We ran r2SCAN meta-GGA on high quartz (silica) and found that its calculated band gap is 6.23 eV. In the lab, SiO2 (hexagonal, P3121) shows a band gap of 8.9 eV (direct).
We ran HSE06@PBE on bromine trifluoride (BrF$_{3}$) (Cmc2$_{1}$) and found that its calculated band gap is 3.92 eV.
When CdKAs (P4/nmm) is calculated with GGA-PBE, the calculated band gap is 0.25 eV.
We ran PBE0@PBE on SnZnO$_{2}$ (Pmm2) and found that its calculated band gap is 2.70 eV.